First-principles data

HSE06 predicts that a lithium-on-aluminum substitution in alpha-Al₂O₃ (space group #167) (charge -1, spin 1/2, about C1 symmetry, nucleus: O with 3 Al at 1.80 to 1.86 Å and 1 Li at 2.23 Å, 2.69 Å from the atom with the most spin) has a N_p↑ − N_p↓ in the atom's PAW sphere of 0.023 electrons. harmonic transition-state theory on RPBE//rev-vdW-DF2 predicts that the reaction TiCpCl* → Ti(Cp)* + Cl* on Si/Ti-terminated C54-TiSi2(131) (axes a < b < c) has a log10 of the rate constant of the forward reaction in s⁻¹ at 200 °C of 2.4, a log10 of the rate constant of the forward reaction in s⁻¹ at 300 °C of 4.3, a log10 of the rate constant of the forward reaction in s⁻¹ at 400 °C of 5.6 and a log10 of the reverse reaction rate per site in s⁻¹ at unit coverages and 300 °C of 9.2. PBEsol on HSE06 geometries gives an iron-on-magnesium substitution in B1 MgO (charge 0, spin 2, about C2h symmetry, nucleus: O with 5 Mg at 2.10 to 2.12 Å and 1 Fe at 2.12 Å, 2.12 Å from the atom with the most spin, mean of 2 alike) an isotropic part of the ¹⁷O hyperfine tensor of -10.4 MHz, an A_dip(¹⁷O) (A∥ = A_iso + 2A_dip) of -1.87 MHz, a ¹⁷O quadrupole coupling constant of -0.98 MHz and a Voronoi atomic spin population ρ of 0.082 electrons. LAK on r²SCAN geometries predicts that a Ga atom (bonded to 4 O; 3.61 Å from the defect) at an O vacancy (charge 0; the missing O was bonded to 3 Ga; nearest metals Ga at 1.4 Å, Ga at 1.6 Å, Ga at 2.6 Å, Ga at 3.3 Å and Ga at 3.3 Å) in a-Ga-Zn-O (cation ratio Ga:Zn = 5:1) (remark: such values missed their lab check; a learned potential made the glass; includes a lasting rearrangement of the glass; the sign means little, as η is near 1) has a ⁷¹Ga QCC (C_Q) of 12.5 MHz.